DFT results

Compound, Symmetry, Method, Remark, Mixing energy relative to SrFe2PAs and BaFe2PAs in the I4mm structure [meV per atom]
ordered Ba0.5Sr0.5Fe2PAs, Amm2, TPSS, doubtful: it includes the strain energy of another functional's geometry, 9.155